Computed values

Crystal & Case & Method & Remark & Result \\
\hline
a shorted capacitor of monoclinic (P21/c) Hf0.5Zr0.5O2 (001) between Mo(110) electrodes & 8 cation planes thick, ordered alloy, clamped to the polar phase's lattice, twofold axis a along the polar phase's long axis, bcc Mo strained to fit the film, abrupt single-domain model & HSE06 band edges on the r2SCAN+rVV10 line-up & this method missed its lab check & electron barrier (mean of both interfaces) 1.46 eV; hole barrier (mean of both interfaces) 4.00 eV \\
Ga-O bond cleavage by HCl in aqueous solution in Ga(OH)$_{2}$(H$_{2}$O)-OZn(OH)(H$_{2}$O)$_{2}$ (a cluster model for In, Ga, Zn or Sn oxides such as IGZO or ITO) & 3 extra explicit H2O, [preassociated etchant] = 1 M, via initial coordination of the entering group to the metal & ωB97M-V/C-PCM//B3LYP-D4 & this method missed its lab check; the metal has fewer neighbors than in many solids, so may react far more easily than its film; the metal may hold too few waters; ωB97M-V's barriers on metals are below measured ones; forms with a further bridge, which can be much lower, were left out & Gibbs energy barrier at 25 °C (largest rise from the reactants or any minimum reached first) 41.4 kJ/mol; log10 of the Eyring rate per bond in s⁻¹ (25 °C, 1 mol/L of preassociated etchant) 5.5 \\